## Al6Re (Cmcm), stoichiometric composition
r2SCAN + transition-state theory with r2SCAN vibrations results
remark: this method missed its lab check on diffusion in compounds; a lower path may exist
Arrhenius activation energy of the a-axis mass-transport diffusion coefficient of complete formula units (not a tracer coefficient) at 300 °C: 3.93 eV
log10[D_f.u. (cm² s⁻¹)] for net mass transport, not tracer diffusion, at 100 °C, ∥ a: -50.7
log10[D_f.u. (cm² s⁻¹)] for net mass transport, not tracer diffusion, at 300 °C, ∥ a: -32.2
log10[D_f.u. (cm² s⁻¹)] for net mass transport, not tracer diffusion, at 400 °C, ∥ a: -27.1
D_0 for net transport of whole formula units (not tracer), ∥ a: 200 cm²/s
activation volume of the non-tracer, net-transport diffusivity of entire formula units in the [100] direction: -0.99 atomic volumes

## MoSi2 (I4/mmm), Si-rich by 0.2 at.%
r2SCAN + transition-state theory with r2SCAN vibrations results
remark: this method missed its lab check on diffusion in compounds; a lower path may exist; may not be converged with the cell's size
local Arrhenius slope −k_B ∂ln D/∂(1/T) at 300 °C for net-transport, non-tracer D of whole formula units along c: 6.61 eV
log10 of the mass-transport (not tracer) diffusion coefficient of whole formula units in cm²/s at 100 °C along the c axis: -91.0
log10 of the mass-transport (not tracer) diffusion coefficient of whole formula units in cm²/s at 300 °C along the c axis: -59.8
log10 of the mass-transport (not tracer) diffusion coefficient of whole formula units in cm²/s at 400 °C along the c axis: -51.2
D_0,c(formula unit), net transport, not tracer: 0.02 cm²/s
ΔV* of the net-transport diffusivity of whole formula units (not tracer), along c: 0.10 atomic volumes